DFT results

Compound, Symmetry, Theory, Result
rhombohedral LiVO3, R3c, an optimally tuned hybrid (PBE-based), theoretical band gap indirectness (E_dir − E_g) from the optimally tuned hybrid 0.30 eV; optimally tuned α_SR 18.7 %; ⟨r²⟩ − ⟨r⟩² of the Wannier function used for tuning 1.10 Å²
monoclinic NaBiCl4, P2/c, "an optimally tuned hybrid (PBE-based, with a spin-orbit correction)", theoretical band gap indirectness (E_dir − E_g) from the optimally tuned hybrid 0.28 eV
orthorhombic HfSnO4, Pmmm, "an optimally tuned hybrid (PBE-based, with a spin-orbit correction)", theoretical band gap indirectness (E_dir − E_g) from the optimally tuned hybrid 0.00 eV
wurtz-stannite Cu2CdSiS4, -, "an optimally tuned hybrid (PBE-based, with a spin-orbit correction)", theoretical band gap indirectness (E_dir − E_g) from the optimally tuned hybrid 0.00 eV
cubic MgSc2O4, Fd-3m, an optimally tuned hybrid (PBE-based), theoretical band gap indirectness (E_dir − E_g) from the optimally tuned hybrid 0.00 eV; optimally tuned α_SR 28.9 %; ⟨r²⟩ − ⟨r⟩² of the Wannier function used for tuning 1.05 Å²
orthorhombic CoSbS, Pbca, "an optimally tuned hybrid (PBE-based, with a spin-orbit correction)", theoretical band gap indirectness (E_dir − E_g) from the optimally tuned hybrid 0.02 eV
trigonal Al2RhTa3O6F12, P-3, "an optimally tuned hybrid (PBE-based, with a spin-orbit correction)", theoretical band gap indirectness (E_dir − E_g) from the optimally tuned hybrid 0.00 eV
Y2ScH3O3, Imm2, "an optimally tuned hybrid (PBE-based, with a spin-orbit correction)", theoretical band gap indirectness (E_dir − E_g) from the optimally tuned hybrid 0.18 eV
monoclinic CuGa2F7, C2/c, "an optimally tuned hybrid (PBE-based, with a spin-orbit correction)", theoretical band gap indirectness (E_dir − E_g) from the optimally tuned hybrid 0.00 eV
c-BAs, -, "an optimally tuned hybrid (PBE-based, with a spin-orbit correction)", theoretical band gap indirectness (E_dir − E_g) from the optimally tuned hybrid 2.11 eV
orthorhombic SrCN2, Pnnm, "an optimally tuned hybrid (PBE-based, with a spin-orbit correction)", theoretical band gap indirectness (E_dir − E_g) from the optimally tuned hybrid 0.71 eV
tetragonal Tl2HgS4, I-4, "an optimally tuned hybrid (PBE-based, with a spin-orbit correction)", theoretical band gap indirectness (E_dir − E_g) from the optimally tuned hybrid 0.00 eV